{"formula": "Al at the Σ3 (112)[1-10] symmetric tilt grain boundary in fcc Cu", "case": "one solute atom per 0.63 nm²", "xc": "DFT (r2SCAN)", "remark": "not checked against measurements", "ΔE_seg,FS from substitutional bulk Cu, minimum-energy site on either fracture surface, negative if bound [eV]": -0.17}
{"formula": "Ti at the coincidence interface between Cu(111) and Ti-terminated TiN(111)", "case": "0.66 nm² of interface per solute atom, surface cell ratio 4:3, relative rotation 30°, residual TiN strain -2.4% / -2.4%", "xc": "DFT (r2SCAN)", "remark": "not checked against measurements; an idealized interface, with no sites tried inside the TiN; the conductor would break within itself first", "ΔE_seg (free surface) for a solute moving from a bulk Cu substitutional site onto the TiN fracture surface, negative if bound [eV]": 0.44}
{"formula": "Ag at the Cu(111)/Ta-terminated rock-salt TaN(111) coincidence interface", "case": "0.72 nm² of interface per solute atom, surface cell ratio 13:9, relative rotation 13.9°, residual TaN strain -2.3% / -2.3%", "xc": "DFT (r2SCAN)", "remark": "not checked against measurements; an idealized interface, with no sites tried inside the TaN; the partner has distorted; the conductor would break within itself first", "ΔE_seg (free surface) for a solute moving from a bulk Cu substitutional site onto the TaN fracture surface, negative if bound [eV]": -0.98}
{"formula": "S at the coincidence interface of Cu(111) with Si-terminated 3C-SiC(111)", "case": "one solute atom per 0.72 nm², matched at 13:9 surface cells, rotated by 13.9°, SiC strained by -1.4% and -1.4%", "xc": "DFT (r2SCAN)", "remark": "not checked against measurements; an idealized interface, with no sites tried inside the SiC; the conductor would break within itself first; includes a transfer of charge that parted faces wouldn't have", "ΔE_seg (free surface) for a solute moving from a bulk Cu substitutional site onto the SiC fracture surface, negative if bound [eV]": -3.58}